Simulation summary

monoclinic Pt<sub>3</sub>NiAl<sub>2</sub> intermetallic in C2/m, no. 12, silver-on-platinum substitution (Ag<sub>Pt</sub>) (next to 6 Al, 2 Ni and 4 Pt), 1 of 18 replaced by DFT (PBEsol) -> substitution energy 1.4 eV
Hf4Sb2AsP in P-3m1, (11-20) surface, 5.7 Å film by HISS -> near-Fermi-level density of states (DOS, window half-width ≈ 0.2 eV) 0.234 states/eV per atom
cubic double perovskite barium holmium tantalate by DFT (PBEsol) -> cell length a 8.401 angstrom, ρ 8.027 g/cc, average nearest-neighbor distance 2.208 angstrom, minimum interatomic distance 1.989 angstrom
orthorhombic yttrium tungsten nitride YWN<sub>2</sub>(001) surface in Pnma, no. 62, 15.6 Å thick by HISS -> vacuum work function 4.2 eV
monoclinic Sr<sub>2</sub>AgAl intermetallic in P2<sub>1</sub>/m, no. 11 by TM (remark: doubtful: it includes the strain energy of another functional's geometry) -> formation energy -0.1 eV atom⁻¹
In2GaBP4 in Pm, neutral P vacancy (site 1 of 4), 32-atom cell, from the pure elements by DFT-LDA (remark: doubtful: it includes the strain energy of another functional's geometry) -> formation energy E<sub>f</sub> 0.8 eV
orthorhombic LaBiO<sub>2</sub>Te in Fmm2, no. 42 by MACE-MPA-0 (machine-learned potential) -> second-order elastic constant C<sub>44</sub> 8.29 GPa, Poisson's ratio from the Hill-averaged bulk and shear moduli 0.363, longitudinal wave speed c<sub>L</sub> in a polycrystal 3.674 km s⁻¹, transverse acoustic velocity v<sub>T</sub> in polycrystalline form 1.703 km s⁻¹, elastic Debye temperature θ<sub>D</sub> 205.1 K
strontium manganese silicide SrMnSi, (100) slab, ≈10-Å-thick layer with the outermost Sr substituted by Ca, indices in the ordered crystal's lattice basis by PBEsol+DMFT -> calculated band gap 0.0 eV
monoclinic Sr<sub>6</sub>SeTe<sub>5</sub> in C2/m, no. 12, neutral antisite selenium on the tellurium sublattice (Se<sub>Te</sub>) (site 3 of 3), relative to the pure elements, supercell of 36 atoms by DFT (PBEsol) -> formation energy E<sub>f</sub> -0.6 eV
tetragonal silver copper aluminum sulfide AgCuAl<sub>2</sub>S<sub>4</sub> in I-42m, no. 121, lead-on-aluminum substitution (Pb<sub>Al</sub>), 1 of 8 replaced by r2SCAN meta-GGA -> calculated maximum bandgap in the neighbourhood of the Fermi energy 1.054 eV, calculated energy gap between occupied and unoccupied states 0.000 eV
zirconium titanium selenide Zr<sub>2</sub>TiSe<sub>6</sub>, neutral selenium monovacancy (V<sub>Se</sub>) in a sheet, 36 atoms per supercell by HISS -> calculated maximum bandgap in the neighbourhood of the Fermi energy 1.487 eV, calculated energy gap between occupied and unoccupied states 0.000 eV
orthorhombic Cd4SeTeS2 in Amm2 by Stillinger-Weber (force field) -> bulk modulus 54 GPa